Simulation summary

Crystal	Case	Functional	Remark	ε_⊥(0) relative to c at fixed strain	ε_zz (static, z ∥ c) at constant strain
wurtzite AlN with La on 33.3% of the cation sites	(0001) film at 0% biaxial strain, one quasi-random Al32La16N48 cell	DFT-r2SCAN	not checked against measurements	15.97	18.02
wurtzite AlN with Ca on 16.7% of the cation sites and V on 8.33% of the cation sites	stress-free, one quasi-random Al36Ca8V4N48 cell	DFT-PBEsol	-	11.01	12.81
wurtzite AlN containing 33.3 at.% scandium relative to total cations	(0001) layer biaxially strained by 0%, one Al₃₂Sc₁₆N₄₈ quasirandom cell, no configurational averaging	DFT-PBEsol	not checked against measurements	9.97	13.91
wurtzite AlN containing 8.33 at.% lutetium relative to total cations	(0001) layer biaxially strained by -2%, one Al₄₄Lu₄N₄₈ quasirandom cell, no configurational averaging	DFT (LDA)	not checked against measurements	8.27	9.79
wurtzite GaN with 8.33% Mg and 8.33% Zr on the cation sublattice	0 GPa, Ga₄₀Mg₄Zr₄N₄₈ quasirandom supercell, single configuration	DFT-HSE06	not checked against measurements	9.85	12.12
wurtzite ZnO with Na on 4.17% of the cation sites and Al on 4.17% of the cation sites	stress-free, one quasi-random Zn44Na2Al2O48 cell	DFT-PBEsol	not checked against measurements	9.59	10.49
wurtzite ZnO with 8.33% Na and 8.33% Ga on the cation sublattice	0 GPa, Zn₄₀Na₄Ga₄O₄₈ quasirandom supercell, single configuration	DFT (LDA)	not checked against measurements	9.40	10.34
wurtzite AlN with Nd on 33.3% of the cation sites	stress-free, one quasi-random Al32Nd16N48 cell	r²SCAN+rVV10	-	12.67	15.17
wurtzite GaN containing 33.3 at.% lanthanum relative to total cations	(0001) layer biaxially strained by +1%, one Ga₃₂La₁₆N₄₈ quasirandom cell, no configurational averaging	DFT-r2SCAN	not checked against measurements	17.26	21.65
wurtzite GaN with 12.5% Ca and 12.5% Hf on the cation sublattice	0 GPa, Ga₃₆Ca₆Hf₆N₄₈ quasirandom supercell, single configuration	DFT-PBEsol	not checked against measurements	11.35	13.40
hexagonal wurtzite AlN containing boron on 25% of cation sites, arranged as whole columns along [0001]	Al₃₆B₁₂N₄₈ supercell, zero stress	DFT-HSE06	-	8.62	9.70
zirconium-doped wurtzite AlN (6.25% of the cation sites) with 2.08% compensating cation vacancies	0 GPa, Al₄₄Zr₃N₄₈ quasirandom supercell, single configuration	DFT-PBEsol	-	8.88	12.58